DFT results

Within HSE06, Li2GeBr4 [Fmm2] is found to have a calculated band gap of 2.2 eV. AgAlCl5 [#82] was studied in r2SCAN+rVV10, where its calculated band gap equals 0.0 eV. Cs2AgYCl6 [#225] was studied in HSE06, where its calculated band gap equals 5.4 eV. SrAgSn [#194] was studied in r²SCAN, where its calculated band gap equals 0.0 eV.